Computed values

MoS8WZn2 (P2)
functional: PBEsol+DMFT
max. long-lived d moment (PM state): 0.065 μB
largest instantaneous d-electron local moment: 1.750 μB
quasiparticle mass renormalization: 1.040

Bi4Mg5Sr (P-3m1)
functional: r2SCAN meta-GGA
mean atomic volume: 29.9 Å3/atom